At the r²SCAN level, TiCuGeSi(100) surface (space group P4/nmm) (slab thickness = 9.0 Å) shows a surface energy of 1.96 J/m2.
According to PET-OMat-S+D3(BJ) (machine-learned potential), the (010) surface of In4GaPSb4 (space group Cm) (8.9 Å film) has a surface energy of 0.58 J/m2.
At the GGA-PBEsol level, the (001) surface of TaIr (space group Pmma) (4.8 Å film) shows a surface energy of 2.39 J/m2.
According to r²SCAN, the (101̄0) face of Mg₃Y₃CuZn₂ intermetallic (space group P6̄2m) (slab thickness = 12.8 Å) has a surface energy of 1.31 J/m2.
At the PET-OMAD-S (machine-learned potential) level, the (110) face of TiW intermetallic (space group Cmme) (slab thickness = 7.7 Å) shows a surface energy of 2.76 J/m2.
At the PET-OMat-S (machine-learned potential) level, the (111) surface of YbPb3 (space group Pm-3m) (11.1 Å film) shows a surface energy of 0.32 J/m2.
At the GGA-PBEsol level, the (0001) face of Cu₃In intermetallic (space group P6₃/mmc) (slab thickness = 10.7 Å) shows a surface energy of 1.23 J/m2.
According to vdW-DF-cx, CdZnSSe(010) surface (space group Pm) (slab thickness = 18.1 Å) (remark: doubtful: it includes the strain energy of another functional's geometry) has a surface energy of 0.48 J/m2.
At the PET-MAD-S 1.6 (machine-learned potential) level, Sn₅SSe₄(110) surface (space group I4/mmm) (slab thickness = 11.8 Å) shows a surface energy of 0.08 J/m2.
According to GGA-PBEsol, red copper oxide(101) surface (space group P4₃2₁2) (slab thickness = 3.5 Å) (remark: doubtful: the cells may differ in a second way, such as a distortion that only some of them made, so their differences needn't come from the stated change) has a surface energy of 0.50 J/m2.
At the HSE level, the (100) face of Nb₂RhCo₂ intermetallic (space group P4/mbm) (slab thickness = 13.5 Å) (remark: doubtful: it includes the strain energy of another functional's geometry) shows a surface energy of 2.94 J/m2.
According to r²SCAN, the (010) face of MgBe₂Se₃ (magnesium beryllium selenide) (space group Cc) (slab thickness = 5.8 Å) has a surface energy of 0.55 J/m2.
At the GGA-PBEsol level, the (110) face of Ba₄SrAu₅ intermetallic (space group P4/mmm) (slab thickness = 8.3 Å) shows a surface energy of 0.54 J/m2.
According to r²SCAN+SOC, the (110) face of In₃Se₄ (indium selenide) (space group C2/m) (slab thickness = 7.6 Å) (remark: doubtful: it includes the strain energy of another functional's geometry) has a surface energy of 0.23 J/m2.
At the GGA-PBEsol level, TmCo₂B₂C(100) surface (space group I4/mmm) (slab thickness = 3.5 Å) shows a surface energy of 2.49 J/m2.
At the GGA-PBEsol level, the (010) face of RbInP (rubidium indium phosphide) (space group C2/m) (slab thickness = 8.3 Å) shows a surface energy of 0.50 J/m2.
At the GGA-PBEsol level, the (010) surface of Gd2B3C2 (space group Cmmm) (6.8 Å film) shows a surface energy of 3.51 J/m2.
According to r²SCAN+SOC, In₅PAs₃Sb(100) surface (space group Imm2) (slab thickness = 8.7 Å) (remark: doubtful: it includes the strain energy of another functional's geometry) has a surface energy of 0.54 J/m2.
At the r²SCAN+SOC level, the (100) surface of Pt2GeSi (space group Pmc21) (9.1 Å film) shows a surface energy of 1.39 J/m2.
According to GGA-PBEsol, the (010) face of Mg₂PtPd₃ intermetallic (space group Cmmm) (slab thickness = 12.1 Å) has a surface energy of 1.50 J/m2.
According to SevenNet-0 (machine-learned potential), the (100) face of YNbN₂ (yttrium niobium nitride) (space group Pnma) (slab thickness = 11.2 Å) has a surface energy of 1.86 J/m2.
At the MS-PBEl level, the (001) face of Sr₂Au intermetallic (space group Pnnm) (slab thickness = 4.5 Å) (remark: doubtful: it includes the strain energy of another functional's geometry) shows a surface energy of 0.51 J/m2.
At the SevenNet-l3i5 (machine-learned potential) level, the (010) face of CoFe₂Se₄ (cobalt iron selenide) (space group C2/m) (slab thickness = 3.5 Å) shows a surface energy of 0.31 J/m2.
At the DFT-LDA level, the (100) surface of HfCu2Si2 (space group I4/mmm) (7.4 Å film) (remark: doubtful: it includes the strain energy of another functional's geometry) shows a surface energy of 2.29 J/m2.
According to r²SCAN, the (11-20) surface of BaAlSnH (space group P3m1) (9.1 Å film) has a surface energy of 0.78 J/m2.
At the r²SCAN level, RaAs₂O₆(101̄1) surface (space group P3̄1m) (slab thickness = 7.0 Å) shows a surface energy of 0.40 J/m2.
According to EAM (force field), the (110) face of Ag₃Al₇ intermetallic (space group C2/m) (slab thickness = 8.7 Å) has a surface energy of 1.11 J/m2.
According to HISS, the (110) face of Au₇Ag₂In₂ intermetallic (space group C2/m) (slab thickness = 6.2 Å) (remark: doubtful: it includes the strain energy of another functional's geometry) has a surface energy of 0.89 J/m2.
According to r²SCAN+D3(BJ), Ti₃VC₂N₂(010) surface (space group C2/m) (slab thickness = 6.0 Å) has a surface energy of 3.54 J/m2.
According to r²SCAN, the (110) face of Zr₅RuCo₄ intermetallic (space group P4/mmm) (slab thickness = 9.0 Å) has a surface energy of 2.02 J/m2.
According to MACE-MPA-0 (machine-learned potential), Mg₂Cd₂S₃Te(112̄0) surface (space group R3m) (slab thickness = 8.4 Å) has a surface energy of 0.30 J/m2.
At the r²SCAN+SOC level, the (001) face of YPdGa intermetallic (space group Pnma) (slab thickness = 15.0 Å) (remark: doubtful: it includes the strain energy of another functional's geometry) shows a surface energy of 1.57 J/m2.